Calculated properties

According to r²SCAN+rVV10, a C atom (in a molecule with no bond to the surface; bonded to 2 H and 2 C; C-C 1.52 Å) of intact adsorbed butanal on amorphous SiO2 with 4.1 OH per nm² (coverage 0.69 per nm²) (remark: one small patch, and a learned potential made the glass; the surface is metastable, as it has a lower form; at best metastable, as a reacted form is lower) has a bond length C-H of 1.09 Å and a height above the adsorbate-free surface's top heavy atom of -0.5 Å.
According to PBEsol on r²SCAN geometries, B_In at the (10-10) IDB* inversion domain boundary in indium mononitride (InN) in P6₃mc, hexagonal (charge 0) (remark: not checked against measurements) has a segregation energy (on the site nearest the fault plane, negative if bound) of -0.181 eV.
At the LAK ΔSCF on r²SCAN geometries level, an O atom (of a hydroxyl; neighbours In at 2.20 Å (which has 6 O), In at 2.29 Å (5 O); H at 0.982 Å; 0.98 Å from the defect) at interstitial H (charge -1; as a hydroxyl; nearest metals In at 2.5 Å, In at 2.6 Å, In at 2.6 Å, In at 2.7 Å and Zn at 3.4 Å) in amorphous In-Ga-Zn oxide (In:Ga:Zn = 5:1:3) (remark: a learned potential made the glass; it may ionize in a larger cell; metals trap two of the electrons, and in HSE06 such forms are almost never as stable as charge +1; includes a lasting rearrangement of the glass; without the cell's charged background, about 0.2 eV higher per unit of positive charge) shows a core-level O 1s binding-energy shift (relative to its element's mean in the defect-free film) of 1.05 eV.
According to LAK on r²SCAN geometries, a Ga atom (bonded to 6 O; 3.05 Å from the defect) at interstitial H (charge -1; as H on metal; nearest metals In at 1.8 Å, In at 1.8 Å, Ga at 2.7 Å, Ga at 3.1 Å and In at 3.2 Å) in amorphous InGaZnO₄ (a-InGaZnO₄) (remark: such values missed their lab check; a learned potential made the glass; usually not the lowest form at this charge) has a quadrupole coupling C_Q of ⁷¹Ga of -18.0 MHz.
At the PBEsol on HSE06 geometries level, a copper dopant on a silicon site (Cu_Si) in sinoite (disilicon dinitride oxide) (charge -2, spin 1/2, about C1 symmetry, nucleus: Cu with 1 O at 1.85 Å and 3 N at 1.89 to 2.02 Å, part of the defect and with the most spin) (remark: not checked against measurements) shows a quadrupole coupling eQVzz/h of ⁶³Cu of 75.2 MHz.
According to r²SCAN+rVV10//rev-vdW-DF2, the reaction Nb(N(CH3)2)5(g) + 15/2 SiH2I2(g) → NbSi2(s) + 2 SiI4(g) + 7/2 SiI2(g) + 5 HCN(g) + 10 H2(g) + 5 CH4(g) (remark: this method missed its lab check, putting depositions too far uphill) has an electronic reaction energy of 11.44 eV, a reaction free energy with each gas at 1 bar (200 °C) of -1.07 eV, a reaction free energy with each gas at 1 bar (300 °C) of -3.33 eV and a reaction free energy with each gas at 1 bar (400 °C) of -5.60 eV.
At the ωB97M-V/C-PCM//B3LYP-D4 level, aqueous-phase Zr–O bond scission in the ZrO₂ cluster model Zr(OH)₃-OZr(OH)₃ by HO₂⁻ without O–O cleavage in the anion (3 further explicit waters, etchant at 1 mol/L, an alternative to the lowest path found, a path on which the metal first binds the new group) (remark: this method missed its lab check; the metal has fewer neighbors than in many solids, so may react far more easily than its film; the metal may hold too few waters; ωB97M-V's barriers on metals are below measured ones; forms with a further bridge, which can be much lower, were left out) shows a Gibbs energy barrier at 25 °C (largest rise from the reactants or any minimum reached first) of 62.0 kJ/mol.
At the RPBE//rev-vdW-DF2 level, the reaction MoI4(g) → Mo(s) + 4 I(g) (remark: this method missed its lab check, putting depositions too far uphill) shows an electronic reaction energy of 5.27 eV, a reaction free energy with each gas at 1 bar (200 °C) of 3.92 eV, a reaction free energy with each gas at 1 bar (300 °C) of 3.63 eV and a reaction free energy with each gas at 1 bar (400 °C) of 3.35 eV.
According to r²SCAN+rVV10, S-covered Al(110) at a coverage of 1.1 S atoms/nm², starting from the clean surface (0.90 nm² cell) has a mean Bader charge before the modification (surface Al bonded to 1 S of the added atoms) of -0.07 e, a mean Bader charge after the modification (surface Al bonded to 1 S of the added atoms) of 0.67 e, a mean length of the intact back bonds to Al before the modification (surface Al bonded to 1 S of the added atoms) of 2.789 Å and a mean length of the intact back bonds to Al after the modification (surface Al bonded to 1 S of the added atoms) of 2.843 Å.
According to PBEsol, the band of the antisymmetric N-H stretch of NH2 bonded to Al and Hf (one mode per cell) at the reacting site after the step N-H* + HfCl4 → N-HfCl3* + HCl on AlN(10-10), with one NH2 on each top Al and one H on each top N (0.9 nm² cell) (remark: not checked against measurements; the product may have lower forms) has an infrared intensity (per cell, field normal to the surface) of 0.2 km/mol.
At the r2SCAN level, O-deficient, Mn-doped monoclinic ZrO₂ (P21/c), 6.25% of cation sites holding Mn and 3.12% of O sites empty for charge neutrality (stress-free, one quasi-random Zr30Mn2O62 cell) (remark: not checked against measurements) shows an energy relative to the polar Pca21 phase of -49.7 meV per formula unit.
At the r²SCAN+rVV10 level, gadolinium-doped ZrO₂ in the polar Pca2_1 phase, Gd on 6.25% of cation sites with compensating V_O on 1.56% of O sites (clamped to the polar phase's (111) plane at -2% biaxial strain, in its own lowest orientation, one quasi-random Zr30Gd2O63 cell) (remark: not checked against measurements; the polar phase is strongly distorted; the best-oriented polar phase is strongly distorted) shows an energy relative to the polar Pca21 film of 0.0 meV per formula unit.